Within LAK on r²SCAN geometries, zinc-doped InAs (F-43m) with a dopant concentration of 5.6×10²⁰ atoms/cm³ (3.12% of the indium replaced) (periodic impurity array (q = 0), undoped r2SCAN+rVV10 latt. params., w/o SOC) (remark: the same calculation in HSE06 missed its lab check) is found to have a calculated host band gap change from the same number of free holes alone (jellium countercharge, no dopant atoms) of 0.004 eV, an increase in the absorption threshold energy on adding the same number of holes to the undoped host in jellium of 0.357 eV, a hole effective mass from the plasma frequency (undoped host in jellium, same p) of 0.492 m₀ and a ħω_p (unscreened, undoped host with jellium background, equal hole density) of 1.25 eV.
Within TASK on r²SCAN geometries, SnO2 (tetragonal, P42/mnm) with 3.12% Ta occupancy of the Sn site (8.6×10²⁰ cm⁻³) (periodic charge-neutral doping, pristine r2SCAN lattice constants, SOC not included) (remark: the same calculation in HSE06 missed its lab check) is found to have a calculated bandgap shift of the undoped host with the same number of added electrons and a uniform compensating background of -0.013 eV, an absorption-edge upshift ΔE (undoped host + jellium, same electron concentration n) of 1.193 eV, a m*e,opt of the undoped host at matched carrier density with jellium compensation of 0.387 m₀ and an unscreened ħω_p (undoped host, same electron count, jellium background) of 1.75 eV.
Within HSE06 on r²SCAN+rVV10 geometries, As-doped 2H-WS2 (P63/mmc) with 1.56% of S sites substituted (5.7×10²⁰ cm⁻³) (ordered uncharged dopants in a bulk layered crystal, r2SCAN+rVV10-optimized lattice of the undoped material, spin-orbit effects ignored) (remark: this method missed its lab check) is found to have a calculated host band gap change from the same number of free holes alone (jellium countercharge, no dopant atoms) of -0.045 eV, a hole effective mass from the plasma frequency (undoped host in jellium, same p) of 0.694 m₀ and a ħω_p (unscreened, undoped host with jellium background, equal hole density) of 1.07 eV.
Within DFT (r2SCAN), Sb-substituted 3C-SiC (F-43m) at a doping level of 1.8×10²¹ atoms/cm³ (3.7% of Si lattice positions) (periodic charge-neutral doping, pristine r2SCAN lattice constants, SOC not included) (remark: the same calculation in HSE06 missed its lab check) is found to have a calculated bandgap shift of the undoped host with the same number of added electrons and a uniform compensating background of -0.016 eV, a m*e,opt of the undoped host at matched carrier density with jellium compensation of 0.380 m₀ and an unscreened ħω_p (undoped host, same electron count, jellium background) of 2.55 eV.
S-substituted InP (F-43m, P-site dopant fraction 6.25%, dopant concentration 1.2×10²¹ cm⁻³) (periodic impurity array (q = 0), undoped r2SCAN+rVV10 latt. params., w/o SOC) was studied in LAK on r²SCAN geometries (remark: the same calculation in HSE06 missed its lab check), where its calculated bandgap shift of the undoped host with the same number of added electrons and a uniform compensating background equals -0.007 eV.
Within LAK on r²SCAN geometries, SiGe (F-43m) with Al on 3.7% of the Ge sites (8.7×10²⁰ cm⁻³) (ordered alloy, periodic array of neutral dopants, at the undoped r2SCAN lattice, no spin-orbit coupling) (remark: the same calculation in HSE06 missed its lab check) is found to have a calculated host band gap change from the same number of free holes alone (jellium countercharge, no dopant atoms) of 0.018 eV, a hole effective mass from the plasma frequency (undoped host in jellium, same p) of 0.343 m₀ and a ħω_p (unscreened, undoped host with jellium background, equal hole density) of 1.87 eV.
Within HSE06 on r²SCAN geometries, Si3Ge (P-4m2) with P on 4.17% of the Si sites (1.5×10²¹ cm⁻³) (ordered alloy, periodic array of neutral dopants, site beside 4 Si, at the undoped r2SCAN lattice, site symmetry -42m, no spin-orbit coupling) (remark: this method missed its lab check; another form is close in energy, and other methods may prefer it) is found to have a calculated bandgap shift of the undoped host with the same number of added electrons and a uniform compensating background of -0.058 eV.
Fd-3m Si_(1−x)As_x with x = 0.781% (3.9×10²⁰ substitutional As atoms per cm³) (periodic charge-neutral doping, pristine r2SCAN lattice constants, SOC not included) was studied in TASK on r²SCAN geometries (remark: the same calculation in HSE06 missed its lab check), where its calculated bandgap shift of the undoped host with the same number of added electrons and a uniform compensating background equals -0.009 eV, its m*e,opt of the undoped host at matched carrier density with jellium compensation equals 0.317 m₀ and its unscreened ħω_p (undoped host, same electron count, jellium background) equals 1.30 eV.
Within DFT (r2SCAN), Te-substituted 3C-SiC (F-43m) at a doping level of 1.8×10²¹ atoms/cm³ (3.7% of Si lattice positions) (non-SOC calculation, ordered array of charge-neutral dopants, undoped r2SCAN cell parameters, dopant point group -43m) (remark: the same calculation in HSE06 missed its lab check; another form is close in energy, and other methods may prefer it) is found to have a calculated bandgap shift of the undoped host with the same number of added electrons and a uniform compensating background of -0.033 eV, a m*e,opt of the undoped host at matched carrier density with jellium compensation of 0.422 m₀ and an unscreened ħω_p (undoped host, same electron count, jellium background) of 3.42 eV.
Within HSE06 on r²SCAN geometries, InP (F-43m) with Te on 3.12% of the P sites (6.1×10²⁰ cm⁻³) (periodic array of neutral dopants, at the undoped r2SCAN+rVV10 lattice, no spin-orbit coupling) (remark: this method missed its lab check) is found to have a calculated bandgap shift of the undoped host with the same number of added electrons and a uniform compensating background of -0.034 eV.
Within HSE06 on r²SCAN geometries, Se-substituted InP (F-43m, P-site dopant fraction 6.25%, dopant concentration 1.2×10²¹ cm⁻³) (periodic impurity array (q = 0), undoped r2SCAN+rVV10 latt. params., w/o SOC) (remark: this method missed its lab check) is found to have a calculated bandgap shift of the undoped host with the same number of added electrons and a uniform compensating background of -0.054 eV.
InGaZnO4 (R3m) with Ge on 6.25% of the Zn sites (7.7×10²⁰ cm⁻³) (crystal with Ga and Zn in separate layers, periodic array of neutral dopants, at the undoped r2SCAN lattice, no spin-orbit coupling) was studied in LAK on r²SCAN geometries (remark: the same calculation in HSE06 missed its lab check), where its calculated bandgap shift of the undoped host with the same number of added electrons and a uniform compensating background equals 0.020 eV, its absorption-edge upshift ΔE (undoped host + jellium, same electron concentration n) equals 1.433 eV, its m*e,opt of the undoped host at matched carrier density with jellium compensation equals 0.496 m₀ and its unscreened ħω_p (undoped host, same electron count, jellium background) equals 2.06 eV.
Within TASK on r²SCAN geometries, boron-doped SiGe (F-43m) with a dopant concentration of 8.7×10²⁰ atoms/cm³ (3.7% of the germanium replaced) (ordered alloy phase, periodic dopants in the neutral charge state, undoped r2SCAN lattice vectors, spin-orbit effects omitted) (remark: the same calculation in HSE06 missed its lab check) is found to have a calculated host band gap change from the same number of free holes alone (jellium countercharge, no dopant atoms) of 0.021 eV, a hole effective mass from the plasma frequency (undoped host in jellium, same p) of 0.302 m₀ and a ħω_p (unscreened, undoped host with jellium background, equal hole density) of 1.99 eV.
3.0×10²¹ cm⁻³ As-doped SiC (polytype 4H, P63mc, Si-site dopant fraction 6.25%) (ordered array of neutral impurities on quasi-cubic (k) sites, 4 nearest-neighbor C, pure host's r2SCAN lattice, local symmetry 3m, spin-orbit coupling neglected) was studied in TASK on r²SCAN geometries (remark: the same calculation in HSE06 missed its lab check; another form is close in energy, and other methods may prefer it), where its calculated bandgap shift of the undoped host with the same number of added electrons and a uniform compensating background equals -0.077 eV, its m*e,opt of the undoped host at matched carrier density with jellium compensation equals 0.489 m₀ and its unscreened ħω_p (undoped host, same electron count, jellium background) equals 2.92 eV.
Within TASK on r²SCAN geometries, Si3Ge (P-4m2) with As on 1.56% of the Ge sites (1.9×10²⁰ cm⁻³) (ordered alloy, periodic array of neutral dopants, at the undoped r2SCAN lattice, no spin-orbit coupling) (remark: the same calculation in HSE06 missed its lab check) is found to have a calculated bandgap shift of the undoped host with the same number of added electrons and a uniform compensating background of -0.008 eV.
Within HSE06 on r²SCAN geometries, Ge-doped InGaZnO4 (R3m, 11.1% of Zn sites substituted, 1.4×10²¹ cm⁻³) (Ga and Zn on separate crystal planes, periodically arranged neutral dopants, cell fixed to the undoped r2SCAN one, spin-orbit interaction omitted) (remark: this method missed its lab check) is found to have a calculated bandgap shift of the undoped host with the same number of added electrons and a uniform compensating background of -0.200 eV, an absorption-edge upshift ΔE (undoped host + jellium, same electron concentration n) of 1.808 eV, a m*e,opt of the undoped host at matched carrier density with jellium compensation of 0.593 m₀ and an unscreened ħω_p (undoped host, same electron count, jellium background) of 2.52 eV.
crystalline Si3Ge (P-4m2) with 7.5×10²⁰ cm⁻³ of Sb impurities at 6.25% Ge-site occupancy (ordered alloy phase, periodic dopants in the neutral charge state, undoped r2SCAN lattice vectors, spin-orbit effects omitted) was studied in TASK on r²SCAN geometries (remark: the same calculation in HSE06 missed its lab check), where its calculated bandgap shift of the undoped host with the same number of added electrons and a uniform compensating background equals -0.025 eV.
2H-WS2 (P63/mmc) with Ta on 2% of the W sites (3.7×10²⁰ cm⁻³) (bulk layered crystal, periodic array of neutral dopants, at the undoped r2SCAN+rVV10 lattice, no spin-orbit coupling) was studied in r²SCAN on r²SCAN+rVV10 geometries (remark: the same calculation in HSE06 missed its lab check), where its calculated host band gap change from the same number of free holes alone (jellium countercharge, no dopant atoms) equals 0.005 eV, its hole effective mass from the plasma frequency (undoped host in jellium, same p) equals 0.713 m₀ and its ħω_p (unscreened, undoped host with jellium background, equal hole density) equals 0.843 eV.
Within DFT (r2SCAN), indium-doped SiGe (F-43m) with a dopant concentration of 8.7×10²⁰ atoms/cm³ (3.7% of the silicon replaced) (ordered alloy phase, periodic dopants in the neutral charge state, undoped r2SCAN lattice vectors, spin-orbit effects omitted) (remark: the same calculation in HSE06 missed its lab check) is found to have a calculated host band gap change from the same number of free holes alone (jellium countercharge, no dopant atoms) of 0.019 eV, a hole effective mass from the plasma frequency (undoped host in jellium, same p) of 0.326 m₀ and a ħω_p (unscreened, undoped host with jellium background, equal hole density) of 1.92 eV.
Within DFT (r2SCAN), 3C-SiC (F-43m) with Te on 6.25% of the Si sites (3.0×10²¹ cm⁻³) (periodic array of neutral dopants, at the undoped r2SCAN lattice, no spin-orbit coupling) (remark: the same calculation in HSE06 missed its lab check) is found to have a calculated bandgap shift of the undoped host with the same number of added electrons and a uniform compensating background of -0.056 eV, a m*e,opt of the undoped host at matched carrier density with jellium compensation of 0.461 m₀ and an unscreened ħω_p (undoped host, same electron count, jellium background) of 4.25 eV.
Within LAK on r²SCAN geometries, thallium-doped SiGe (F-43m) with a dopant concentration of 7.3×10²⁰ atoms/cm³ (3.12% of the germanium replaced) (ordered alloy phase, periodic dopants in the neutral charge state, undoped r2SCAN lattice vectors, spin-orbit effects omitted) (remark: the same calculation in HSE06 missed its lab check) is found to have a calculated host band gap change from the same number of free holes alone (jellium countercharge, no dopant atoms) of 0.015 eV, a hole effective mass from the plasma frequency (undoped host in jellium, same p) of 0.335 m₀ and a ħω_p (unscreened, undoped host with jellium background, equal hole density) of 1.74 eV.
Ge-doped InGaZnO4 (R3m, 25% of Zn sites substituted, 3.1×10²¹ cm⁻³) (Ga and Zn on separate crystal planes, periodically arranged neutral dopants, cell fixed to the undoped r2SCAN one, spin-orbit interaction omitted) was studied in LAK on r²SCAN geometries (remark: the same calculation in HSE06 missed its lab check), where its calculated bandgap shift of the undoped host with the same number of added electrons and a uniform compensating background equals 0.035 eV, its absorption-edge upshift ΔE (undoped host + jellium, same electron concentration n) equals 2.733 eV, its m*e,opt of the undoped host at matched carrier density with jellium compensation equals 0.771 m₀ and its unscreened ħω_p (undoped host, same electron count, jellium background) equals 3.31 eV.
Within LAK on r²SCAN geometries, phosphorus-doped SiGe (F-43m) with a dopant concentration of 7.3×10²⁰ atoms/cm³ (3.12% of the silicon replaced) (ordered alloy phase, periodic dopants in the neutral charge state, undoped r2SCAN lattice vectors, spin-orbit effects omitted) (remark: the same calculation in HSE06 missed its lab check) is found to have a calculated bandgap shift of the undoped host with the same number of added electrons and a uniform compensating background of -0.003 eV, a m*e,opt of the undoped host at matched carrier density with jellium compensation of 0.376 m₀ and an unscreened ħω_p (undoped host, same electron count, jellium background) of 1.64 eV.
heavily Zr-doped ZnO (P6₃mc) at a doping level of 8.8×10²⁰ cm⁻³ (2.08% of Zn replaced) (periodic charge-neutral doping, pristine r2SCAN lattice constants, SOC not included) was studied in DFT (r2SCAN) (remark: the same calculation in HSE06 missed its lab check), where its calculated bandgap shift of the undoped host with the same number of added electrons and a uniform compensating background equals -0.037 eV, its absorption-edge upshift ΔE (undoped host + jellium, same electron concentration n) equals 1.621 eV, its m*e,opt of the undoped host at matched carrier density with jellium compensation equals 0.522 m₀ and its unscreened ħω_p (undoped host, same electron count, jellium background) equals 2.16 eV.
SiGe (F-43m) with B on 6.25% of the Si sites (1.5×10²¹ cm⁻³) (ordered alloy, periodic array of neutral dopants, at the undoped r2SCAN lattice, no spin-orbit coupling) was studied in DFT (r2SCAN) (remark: the same calculation in HSE06 missed its lab check), where its calculated host band gap change from the same number of free holes alone (jellium countercharge, no dopant atoms) equals 0.032 eV, its hole effective mass from the plasma frequency (undoped host in jellium, same p) equals 0.349 m₀ and its ħω_p (unscreened, undoped host with jellium background, equal hole density) equals 2.41 eV.
Within LAK on r²SCAN geometries, GaN (P63mc) with Te on 2.08% of the N sites (9.2×10²⁰ cm⁻³) (periodic array of neutral dopants, at the undoped r2SCAN lattice, no spin-orbit coupling) (remark: the same calculation in HSE06 missed its lab check) is found to have a calculated bandgap shift of the undoped host with the same number of added electrons and a uniform compensating background of -0.016 eV, an absorption-edge upshift ΔE (undoped host + jellium, same electron concentration n) of 1.277 eV, a m*e,opt of the undoped host at matched carrier density with jellium compensation of 0.419 m₀ and an unscreened ħω_p (undoped host, same electron count, jellium background) of 1.74 eV.
Within TASK on r²SCAN geometries, monoclinic β-Ga2O3 (C2/m) with 2.78% of the O atoms replaced by I (1.6×10²¹ cm⁻³) (periodic array of neutral dopants, site beside 3 Ga (1 of them tetrahedral), at the undoped r2SCAN lattice, no spin-orbit coupling) (remark: the same calculation in HSE06 missed its lab check; forms that distort the whole host were lower) is found to have a calculated bandgap shift of the undoped host with the same number of added electrons and a uniform compensating background of -0.056 eV, an absorption-edge upshift ΔE (undoped host + jellium, same electron concentration n) of 1.247 eV, a m*e,opt of the undoped host at matched carrier density with jellium compensation of 0.490 m₀ and an unscreened ħω_p (undoped host, same electron count, jellium background) of 2.11 eV.
GaAs (F-43m) with Si on 1.56% of the As sites (3.4×10²⁰ cm⁻³) (periodic array of neutral dopants, at the undoped r2SCAN lattice, no spin-orbit coupling) was studied in DFT (r2SCAN) (remark: the same calculation in HSE06 missed its lab check), where its calculated host band gap change from the same number of free holes alone (jellium countercharge, no dopant atoms) equals 0.003 eV, its increase in the absorption threshold energy on adding the same number of holes to the undoped host in jellium equals 0.287 eV, its hole effective mass from the plasma frequency (undoped host in jellium, same p) equals 0.397 m₀ and its ħω_p (unscreened, undoped host with jellium background, equal hole density) equals 1.09 eV.
2H-MoS2 (P63/mmc) with Re on 12.5% of the Mo sites (2.3×10²¹ cm⁻³) (bulk layered crystal, periodic array of neutral dopants, at the undoped r2SCAN+rVV10 lattice, no spin-orbit coupling) was studied in HSE06 on r²SCAN+rVV10 geometries (remark: this method missed its lab check), where its calculated bandgap shift of the undoped host with the same number of added electrons and a uniform compensating background equals -0.022 eV.
Within TASK on r²SCAN geometries, 3C-SiC (F-43m) with As on 6.25% of the C sites (3.0×10²¹ cm⁻³) (periodic array of neutral dopants, at the undoped r2SCAN lattice, no spin-orbit coupling) (remark: the same calculation in HSE06 missed its lab check) is found to have a calculated bandgap shift of the undoped host with the same number of added electrons and a uniform compensating background of -0.087 eV, a m*e,opt of the undoped host at matched carrier density with jellium compensation of 0.382 m₀ and an unscreened ħω_p (undoped host, same electron count, jellium background) of 3.30 eV.
Within LAK on r²SCAN geometries, phosphorus-doped SiGe (F-43m) with a dopant concentration of 2.2×10²⁰ atoms/cm³ (0.926% of the germanium replaced) (ordered alloy phase, periodic dopants in the neutral charge state, undoped r2SCAN lattice vectors, spin-orbit effects omitted) (remark: the same calculation in HSE06 missed its lab check) is found to have a calculated bandgap shift of the undoped host with the same number of added electrons and a uniform compensating background of -0.001 eV, a m*e,opt of the undoped host at matched carrier density with jellium compensation of 0.319 m₀ and an unscreened ħω_p (undoped host, same electron count, jellium background) of 0.968 eV.
Within TASK on r²SCAN geometries, selenium-doped InP (F-43m) with a dopant concentration of 7.3×10²⁰ atoms/cm³ (3.7% of the phosphorus replaced) (periodic impurity array (q = 0), undoped r2SCAN+rVV10 latt. params., w/o SOC) (remark: the same calculation in HSE06 missed its lab check) is found to have a calculated bandgap shift of the undoped host with the same number of added electrons and a uniform compensating background of -0.026 eV.